* H1 Li1 O3 P1 Tl1 (P3): HSE06 computed band gap 5.1 eV
* Li1 Na1 Te1 (P4/nmm), start: r²SCAN: GW (G0W0 from r2SCAN) computed band gap 4.2 eV
* Pb7 Rh1 (R-3): r2SCAN computed band gap 0.0 eV
* Ca2IrH5 (I4mm): G0W0 with spin-orbit coupling computed band gap 2.0 eV
* Ac1 As1 (Fm-3m): HSE06 computed band gap 0.4 eV
* B2 Ra1 S4 (I4): HSE06 computed band gap 3.9 eV
* I2 Rb1 (P-1): an optimally tuned hybrid with spin-orbit coupling computed band gap 2.2 eV
* Ca3 O12 Sc2 Ti3 (Ia-3d): r2SCAN computed band gap 4.6 eV
* Be1 Os2 Si1 (Fm-3m): r2SCAN computed band gap 0.0 eV
* LaTeCl (P4/nmm): r2SCAN+D4 computed band gap 0.9 eV
* Na2SrBe2H8 (R-3m): HSE06 computed band gap 5.3 eV
* NaNbSe2 (P63/mmc): HSE06 computed band gap 1.0 eV